With DFT (r2SCAN), we obtain for NiAuSn8 in C222 (-2% biaxial strain in the (001) plane) a maximum distance from Sn to its first-shell neighbors of 3.286 angstrom and an out-of-plane strain normal to (001) of 1.067 %.
With hybrid DFT (HSE06), we obtain for Sr3RuFe2O9 in P-3m1 (+0.5% biaxial strain in the (11-20) plane) a magnetic moment per atom of 0.80 Bohr magnetons per atom.
With MACE-MPA-0 (machine-learned potential), we obtain for O8PbSn3 in Pm, no. 6 (+1% isotropic strain within the (001) plane) a strain-induced change in total energy of 0.997 meV/atom and a mean biaxial stress (tension positive) of 1.204 GPa.
With DFT (PBEsol), we obtain for NiPt2Ta in I4/mmm, no. 139 (+2% [001] uniaxial strain) a volume per atom of 14.4 Å³/atom.
With MS-PBEl, we obtain for 2H-S2Ta in P63/mmc, no. 194 a density of states within about 0.2 eV of the Fermi energy of 0.756 states/eV per atom.
Calculations on Cs2F6Ru in P-3m1, no. 164 with BLYP yield a volume per atom of 20.3 Å³/atom.
With MACE-MPA-0 (machine-learned potential), we obtain for Al5As6BiIn2 in R3m, no. 160 (remark: without LO-TO splitting) an ω_max(Γ) of 351 1/cm.
With optB86b-vdW, we obtain for Na2FeH4 in I4/mmm (remark: doubtful) a maximum local spin moment of 1.132 μB.
Calculations on Pt6SnTi in P4/mmm, no. 123 with hybrid DFT (HSE06) (remark: without LO-TO splitting) yield an ω_max(Γ) of 235 1/cm.
With HSEsol, we obtain for Fe4GaPt4 in I4/mmm, no. 139 a volume per atom of 13.8 Å³/atom.
Calculations on Cd6O8Ti in Fm-3m, no. 225 (at 2 GPa) with hybrid DFT (HSE06) yield a theoretical E_g^dir of 1.682 eV.
With DFT (r2SCAN), we obtain for BaMo2O11Se2 in Cmc21, no. 36 ((010) in-plane biaxial strain of +2.25%, no out-of-plane cell relaxation) (remark: doubtful) a hole effective mass (harmonic mean over directions) of 4.147 m_e.